Simulation summary

Q: What does PBEsol give for a neutral Ti-on-Ni antisite in TiNiZnIn (F-43m) (32-atom cell)?
A: The density of states within about 0.4 eV of the Fermi level is 0.550 states/eV per atom.

Q: What does PBEsol give for Ir(Pt) (next to 3 Ni and 9 Pt) in Pt3Ni4 (R-3m, #166) (8.33% Ir doping)?
A: The density of states within about 0.4 eV of the Fermi level is 1.491 states/eV per atom, the spin polarisation near the Fermi level is -45.84 %, the net spin moment of the cell is 12.69 μB and the largest spin moment on one atom is 0.733 μB.

Task: estimate the MS-PBEl result for Zn substituting for Al (12-fold site) in ZrRhAl5 (P4/mmm) (10% Zn).
Answer: density of states within about 0.4 eV of the Fermi level 0.264 states/eV per atom

Task: estimate the HSE06 result for Au substituting for Pd in PdSn5 (Fmmm) (1 in 4).
Answer: density of states within about 0.4 eV of the Fermi level 0.393 states/eV per atom

Task: estimate the PBEsol result for Cd substituting for Hf in rock-salt HfC (Fm-3m) (1 in 16).
Answer: density of states within about 0.4 eV of the Fermi level 0.224 states/eV per atom

Task: estimate the HSE06 result for Mg substituting for Zn (6-fold site) in Ti3Zn3N (Fd-3m) (1 in 12).
Answer: density of states within about 0.4 eV of the Fermi level 0.497 states/eV per atom

Task: estimate the HSE06 result for Mg9LaGa3 (P-1).
Answer: density of states within about 0.4 eV of the Fermi level 0.338 states/eV per atom

Task: estimate the HISS result for neutral V(Cu) (12-fold site) in Zr5Cu3 (P4/mmm, #123) (cell size N_atoms = 32) (remark: doubtful: the cells may differ in a second way, such as a distortion that only some of them made, so their differences needn't come from the stated change).
Answer: density of states within about 0.4 eV of the Fermi level 0.689 states/eV per atom

Task: estimate the PBEsol result for a neutral Pd vacancy (next to 10 Ag and 2 Pd) in Pd3Ag5 (Cmmm) (32-atom cell).
Answer: density of states within about 0.4 eV of the Fermi level 0.410 states/eV per atom

Task: estimate the r2SCAN result for MgPd3Au3 (P63/m).
Answer: density of states within about 0.4 eV of the Fermi level 0.296 states/eV per atom

Task: estimate the HSE06 result for Na(Ca) (6-fold site) in Ca3Cu2 (P4/mbm, #127) (substitution level 1/18).
Answer: density of states within about 0.4 eV of the Fermi level 0.547 states/eV per atom

Task: estimate the HISS result for Nb substituting for Ta (15-fold site) in Ta4Cr3 (Cmmm) (1 in 16).
Answer: density of states within about 0.4 eV of the Fermi level 0.524 states/eV per atom

Task: estimate the PBEsol result for a neutral Ga vacancy (site 3 of 3) in MnCo3Ga2 (P-3m1) (36-atom cell).
Answer: density of states within about 0.4 eV of the Fermi level 0.809 states/eV per atom, spin polarisation near the Fermi level 32.81 %, net spin moment of the cell 24.68 μB and largest spin moment on one atom 2.792 μB

Task: estimate the BEEF-vdW result for CuGa4Al (I4/mcm, #140).
Answer: density of states within about 0.4 eV of the Fermi level 0.308 states/eV per atom

Q: What does OFR2 give for Ba3GaO5 (I4/mcm, #140)?
A: The density of states within about 0.4 eV of the Fermi level is 1.057 states/eV per atom.

Q: What does HISS give for LaB2C (R-3m, #166)?
A: The density of states within about 0.4 eV of the Fermi level is 0.210 states/eV per atom.